{"compound": "orthorhombic Th3In5", "space_group": "Cmcm", "method": "r²SCAN", "indium 5p occupation number per atom": 2.0, "barycentre of the filled part of the In 5p band referenced to the Fermi energy [eV]": -2.36}
{"compound": "cubic BaRhSb", "space_group": "P2_13", "method": "r²SCAN+rVV10", "antimony 5p occupation number per atom": 3.8, "barycentre of the filled part of the Sb 5p band referenced to the Fermi energy [eV]": -2.97}
{"compound": "monoclinic TiRuPt", "space_group": "Cm", "method": "r²SCAN", "titanium 3d occupation number per atom": 2.8, "barycentre of the filled part of the Ti 3d band referenced to the Fermi energy [eV]": -2.42, "ruthenium 4d occupation number per atom": 7.3, "barycentre of the filled part of the Ru 4d band referenced to the Fermi energy [eV]": -2.61, "platinum 5d occupation number per atom": 8.8, "barycentre of the filled part of the Pt 5d band referenced to the Fermi energy [eV]": -4.10}
{"compound": "orthorhombic U2O2Cl5", "space_group": "Cmmm", "method": "r²SCAN+U", "uranium 6d occupation number per atom": 1.6, "DOS-weighted average of E − E_VBM over occupied U 6d states [eV]": -4.27, "uranium 5f occupation number per atom": 2.6, "DOS-weighted average of E − E_VBM over occupied U 5f states [eV]": -1.94, "oxygen 2p occupation number per atom": 4.4, "DOS-weighted average of E − E_VBM over occupied O 2p states [eV]": -4.19}
{"compound": "YMn4Am3O12", "space_group": "Pm", "method": "r²SCAN+U", "americium 5f occupation number per atom": 6.2, "barycentre of the filled part of the Am 5f band referenced to the Fermi energy [eV]": -0.83, "oxygen 2p occupation number per atom": 4.9, "barycentre of the filled part of the O 2p band referenced to the Fermi energy [eV]": -4.23}
{"compound": "tetragonal Y2AuIn8", "space_group": "P4/mmm", "method": "r²SCAN", "indium 5p occupation number per atom": 2.0, "barycentre of the filled part of the In 5p band referenced to the Fermi energy [eV]": -3.41}
{"compound": "monoclinic Rb3Na2AgF9", "space_group": "C2/m", "method": "r²SCAN", "rubidium 4p occupation number per atom": 6.0, "barycentre of the filled part of the Rb 4p band referenced to the Fermi energy [eV]": -7.63, "silver 4d occupation number per atom": 8.7, "barycentre of the filled part of the Ag 4d band referenced to the Fermi energy [eV]": -4.95, "fluorine 2p occupation number per atom": 5.7, "barycentre of the filled part of the F 2p band referenced to the Fermi energy [eV]": -2.02}
{"compound": "tetragonal MgHfIrIn", "space_group": "P4mm", "method": "r²SCAN", "hafnium 5d occupation number per atom": 3.1, "barycentre of the filled part of the Hf 5d band referenced to the Fermi energy [eV]": -3.03, "iridium 5d occupation number per atom": 8.2, "barycentre of the filled part of the Ir 5d band referenced to the Fermi energy [eV]": -3.44, "indium 5s occupation number per atom": 1.2, "barycentre of the filled part of the In 5s band referenced to the Fermi energy [eV]": -6.18}
{"compound": "orthorhombic La2YSn7", "space_group": "Cmmm", "method": "r²SCAN", "tin 5s occupation number per atom": 1.5, "barycentre of the filled part of the Sn 5s band referenced to the Fermi energy [eV]": -7.07, "tin 5p occupation number per atom": 2.5, "barycentre of the filled part of the Sn 5p band referenced to the Fermi energy [eV]": -2.52}
{"compound": "monoclinic C11H12N6O3", "space_group": "Cc", "method": "r²SCAN+rVV10", "carbon 2p occupation number per atom": 2.7, "DOS-weighted average of E − E_VBM over occupied C 2p states [eV]": -5.09, "hydrogen 1s occupation number per atom": 0.6, "DOS-weighted average of E − E_VBM over occupied H 1s states [eV]": -6.52, "oxygen 2p occupation number per atom": 4.5, "DOS-weighted average of E − E_VBM over occupied O 2p states [eV]": -3.18}
{"compound": "Pd8B2Sb", "space_group": "C2/m", "method": "r²SCAN", "palladium 4d occupation number per atom": 9.3, "barycentre of the filled part of the Pd 4d band referenced to the Fermi energy [eV]": -3.10, "boron 2p occupation number per atom": 2.3, "barycentre of the filled part of the B 2p band referenced to the Fermi energy [eV]": -4.41, "antimony 5s occupation number per atom": 1.5, "barycentre of the filled part of the Sb 5s band referenced to the Fermi energy [eV]": -10.30}
{"compound": "RbSrUBr6", "space_group": "P-31c", "method": "r²SCAN+U", "rubidium 4p occupation number per atom": 6.0, "DOS-weighted average of E − E_VBM over occupied Rb 4p states [eV]": -11.31, "uranium 6d occupation number per atom": 1.7, "uranium 5f occupation number per atom": 3.2, "DOS-weighted average of E − E_VBM over occupied U 5f states [eV]": -0.06, "bromine 4p occupation number per atom": 5.5}
{"compound": "Pu3O5N", "space_group": "C2/c", "method": "r²SCAN+U", "plutonium 6d occupation number per atom": 1.4, "barycentre of the filled part of the Pu 6d band referenced to the Fermi energy [eV]": -4.16, "plutonium 5f occupation number per atom": 4.8, "barycentre of the filled part of the Pu 5f band referenced to the Fermi energy [eV]": -1.95, "nitrogen 2p occupation number per atom": 3.6, "barycentre of the filled part of the N 2p band referenced to the Fermi energy [eV]": -2.38}
{"compound": "orthorhombic Tl3VO4", "space_group": "Imm2", "method": "r²SCAN", "thallium 6s occupation number per atom": 1.7, "DOS-weighted average of E − E_VBM over occupied Tl 6s states [eV]": -3.27, "thallium 6p occupation number per atom": 0.7, "DOS-weighted average of E − E_VBM over occupied Tl 6p states [eV]": -3.01, "vanadium 3d occupation number per atom": 3.0, "DOS-weighted average of E − E_VBM over occupied V 3d states [eV]": -3.33}
{"compound": "monoclinic Fe2(OH)3Cl", "space_group": "C2/m", "method": "r²SCAN+U", "iron 3d occupation number per atom": 6.2, "DOS-weighted average of E − E_VBM over occupied Fe 3d states [eV]": -3.51, "oxygen 2p occupation number per atom": 5.2, "DOS-weighted average of E − E_VBM over occupied O 2p states [eV]": -4.92, "hydrogen 1s occupation number per atom": 0.3, "DOS-weighted average of E − E_VBM over occupied H 1s states [eV]": -7.56}
{"compound": "orthorhombic NaCrPu2N4", "space_group": "Cmcm", "method": "r²SCAN", "nitrogen 2p occupation number per atom": 3.9, "barycentre of the filled part of the N 2p band referenced to the Fermi energy [eV]": -3.68}
{"compound": "Bi4SeS2", "space_group": "R-3m", "method": "r²SCAN+rVV10", "bismuth 6s occupation number per atom": 1.9, "barycentre of the filled part of the Bi 6s band referenced to the Fermi energy [eV]": -10.93, "bismuth 6p occupation number per atom": 2.7, "selenium 4p occupation number per atom": 4.6, "barycentre of the filled part of the Se 4p band referenced to the Fermi energy [eV]": -3.58, "sulfur 3p occupation number per atom": 4.6}
{"compound": "monoclinic La2IrSn2", "space_group": "C2/m", "method": "r²SCAN", "lanthanum 5d occupation number per atom": 2.0, "barycentre of the filled part of the La 5d band referenced to the Fermi energy [eV]": -2.23, "lanthanum 4f occupation number per atom": 0.2, "barycentre of the filled part of the La 4f band referenced to the Fermi energy [eV]": -1.51, "iridium 5d occupation number per atom": 8.1, "barycentre of the filled part of the Ir 5d band referenced to the Fermi energy [eV]": -2.43}
{"compound": "Sr2PtO4", "space_group": "Pbam", "method": "r²SCAN", "platinum 5d occupation number per atom": 7.7, "DOS-weighted average of E − E_VBM over occupied Pt 5d states [eV]": -3.72, "oxygen 2p occupation number per atom": 5.1, "DOS-weighted average of E − E_VBM over occupied O 2p states [eV]": -3.08}
{"compound": "monoclinic YbFeGe", "space_group": "C2/m", "method": "r²SCAN", "ytterbium 5d occupation number per atom": 1.9, "barycentre of the filled part of the Yb 5d band referenced to the Fermi energy [eV]": -3.02, "ytterbium 4f occupation number per atom": 13.7, "barycentre of the filled part of the Yb 4f band referenced to the Fermi energy [eV]": -0.38, "iron 3d occupation number per atom": 6.7, "barycentre of the filled part of the Fe 3d band referenced to the Fermi energy [eV]": -2.78}
{"compound": "LaNiIrGa2", "space_group": "I-4m2", "method": "r²SCAN", "iridium 5d occupation number per atom": 8.0, "barycentre of the filled part of the Ir 5d band referenced to the Fermi energy [eV]": -2.88, "gallium 4s occupation number per atom": 1.1, "barycentre of the filled part of the Ga 4s band referenced to the Fermi energy [eV]": -7.04, "gallium 4p occupation number per atom": 2.3, "barycentre of the filled part of the Ga 4p band referenced to the Fermi energy [eV]": -2.99}
{"compound": "monoclinic Ba3Al2Sn4", "space_group": "C2/m", "method": "r²SCAN", "tin 5p occupation number per atom": 3.4, "barycentre of the filled part of the Sn 5p band referenced to the Fermi energy [eV]": -2.21}
{"compound": "CsK2Te2", "space_group": "P21/m", "method": "r²SCAN+rVV10", "tellurium 5p occupation number per atom": 5.0, "barycentre of the filled part of the Te 5p band referenced to the Fermi energy [eV]": -1.96}
{"compound": "tetragonal NiCuIn4", "space_group": "I4/mcm", "method": "r²SCAN", "nickel 3d occupation number per atom": 9.0, "barycentre of the filled part of the Ni 3d band referenced to the Fermi energy [eV]": -1.91, "copper 3d occupation number per atom": 9.7, "barycentre of the filled part of the Cu 3d band referenced to the Fermi energy [eV]": -3.50, "indium 5s occupation number per atom": 1.2, "barycentre of the filled part of the In 5s band referenced to the Fermi energy [eV]": -5.59}